With r2SCAN on r2SCAN+rVV10 geometries, we obtain for a surface W atom (bonded to 10 W, and to 2 C and Co of the adsorbate; 0.1 Å below the adsorbate-free surface's top heavy atom; one of 2 alike) beside the adsorbed product of the step CCTBA → CO* + C11H10Co2O5* (CCTBA dissociates at its Co-C bond) on clean W(110) (coverage 0.88 per nm²) (remark: the product may have lower forms) a ground-state partial charge on W from Bader analysis of 0.45 e, a Q_Bader of W (final state, incl. core-hole charge) of -0.15 e and an initial-state W 4f7/2 CLS range over like atoms (max − min) of 0.30 eV.